| compound | symmetry | case | functional | remark | result | experimental value |
|---|---|---|---|---|---|---|
| Ga₄Al₂N₅P | Cm | neutral gallium-on-aluminum antisite (next to 4 N), 36-atom simulation cell, with respect to the elemental phases | DFT (PBEsol) | - | formation energy E_f 1.57 eV | - |
| Sc₅As₄S | I4/m | - | DFT (r2SCAN) | - | E_form -1.75 eV per atom | - |
| ordered YTa₀.₅Nb₁.₅Ge₂ | C222 | - | SOGGA | - | density of states N(E) averaged over approximately E_F ± 0.4 eV 0.341 states/eV per atom | - |
| Sr₂Zn₃As₂O₂(100) slab | I4/mmm | 8.1 Å thick film | hybrid DFT (HSE06) | - | theoretical bandgap energy 1.18 eV | - |
| ZrAuIn | F4̄3m | - | DFT (r2SCAN) | - | volume per atom 22.5 Å³/atom | - |
| Cs₂BiF₆(111) slab | Fm3̄m | 10.7 Å thick film | DFT (r2SCAN) | - | surface energy per unit area 0.07 J/m² | - |
| InS | Pnnm | - | revM06 | - | theoretical largest spacing between adjacent energy levels near the Fermi level 3.927 eV; theoretical electronic gap between occupied and empty levels 3.927 eV | band gap = 2.07 eV (β, orthorhombic, indirect) |
| NiSnSb(010) slab | Pmn2₁ | 10.9 Å thick film | DFT (LDA) | - | electron work function 4.59 eV | - |
| ordered In₀.₂₅Al₀.₇₅As₀.₅Sb₀.₅ | P3m1 | germanium incorporated on the arsenic sublattice (next to 4 Al), 1/8 substitution | DFT (r2SCAN) | - | substitution energy E_sub 1.25 eV | - |
| ordered SrS₀.₈Se₀.₂(100) slab | C2/m | 12.3 Å thick film | hybrid DFT (HSE06) | - | average nearest-neighbor distance 2.861 Å; separation of the film's two opposite outermost atomic planes 10.86 Å; separation of the closest pair of atoms 2.731 Å | - |
| AuAl | P4/nmm | (001) surface, 15.8 Å film | WC | - | theoretical bandgap energy 0.00 eV | bulk AuAl (monoclinic B31, P21/m): band gap = 0 eV (metallic, no gap) |
| Fr2KAlCl6 | Fm-3m | - | DFT (r2SCAN) | - | electron effective mass m* 0.41 m0 | - |
| Ta₄AlC₃ | P6₃/mmc | copper incorporated on the aluminum sublattice, doped with 16.7% copper | DFT (r2SCAN) | - | density of states N(E) averaged over approximately E_F ± 0.4 eV 0.252 states/eV per atom | - |
| Sr₃SiO₅ | P4/ncc | germanium incorporated on the oxygen sublattice (4-fold site), 1/20 substitution | hybrid DFT (HSE06) | - | theoretical largest spacing between adjacent energy levels near the Fermi level 2.490 eV; theoretical electronic gap between occupied and empty levels 2.490 eV | - |
| WCo₂Ni(100) slab | I4/mmm | 9.0 Å thick film | r2SCAN+rVV10 | - | density of states N(E) averaged over approximately E_F ± 0.2 eV 1.297 states/eV per atom | - |
| CuMnZrS4 | Imma | Te substituting for S (next to 1 Cu, 1 Mn and 2 Zr), 1 in 16 | DFT (r2SCAN) | - | substitution energy E_sub 1.40 eV | - |
| Pt3In7 | Im-3m | - | hybrid DFT (HSE06) | - | density of states N(E) averaged over approximately E_F ± 0.4 eV 0.210 states/eV per atom | - |
| La4SbSe2S | Fmmm | - | N12 | doubtful: it includes the strain energy of another functional's geometry | formation energy referenced to the Pmmm phases of La₄SbSe₃ and La₄SbS₃ 8.432 meV/atom | - |
| BaYSe₂F | P4/mmm | strontium incorporated on the yttrium sublattice, 1/8 substitution | DFT (r2SCAN) | doubtful | substitution energy E_sub 2.59 eV | - |
| 2H-MoSe₂ | - | lithium incorporated on the molybdenum sublattice, 1/8 substitution | rVV10 | doubtful: the moment doesn't fit the electron count, so bands are partly filled on this k-mesh | net spin magnetic moment per cell 1.395 μB; maximum spin magnetic moment on a single atom 0.284 μB | - |
| CaRh₂GeP | I4mm | neutral calcium vacancy defect, 25-atom simulation cell | LAK | - | density of states N(E) averaged over approximately E_F ± 0.4 eV 0.414 states/eV per atom | - |
| LaAuCu4 | F-43m | neutral Cu-on-Au antisite, 24-atom cell, from the pure elements | DFT (PBEsol) | - | formation energy E_f 1.05 eV | - |
| AuAg | Pmma | (001) surface, 15.0 Å film | DFT (PBEsol) | doubtful | density of states N(E) averaged over approximately E_F ± 0.2 eV 0.283 states/eV per atom | - |
| Pd₃AgS₄ | P4₂/m | neutral sulfur self-interstitial, 32-atom simulation cell, with respect to the elemental phases | PET-OMat-S (machine-learned potential) | - | formation energy E_f 1.49 eV | - |